Computed values

formula & symmetry & case & method & remark & aluminum-27 A-tensor principal value closest to zero [MHz] & aluminum-27 A-tensor principal value ranked second by magnitude [MHz] & largest-magnitude principal value of the ²⁷Al hyperfine tensor [MHz] \\
\hline
wurtzite AlN & P63mc & Fe on Al's site, charge -1, spin 2, about Cs symmetry, nucleus: Al with 4 N at 1.86 to 1.90 Å, 3.05 Å from the atom with the most spin & hybrid DFT (HSE06) & the isotropic part lacks core polarization & 2.20 & 2.56 & 4.48 \\
beta-gallium sesquioxide & C2/m & Al dopant on a Ga site complexed with a Be dopant on a Ga site, charge +1, spin 1, on the Ga site with 4 O at a mean 1.84 Å and the Ga site with 6 O at a mean 2.00 Å, about C1 symmetry, nucleus: Al with 6 O at 1.89 to 2.00 Å, part of the defect, 4.58 Å from the atom with the most spin & hybrid DFT (HSE06) & the isotropic part lacks core polarization & 0.19 & -0.29 & -0.40 \\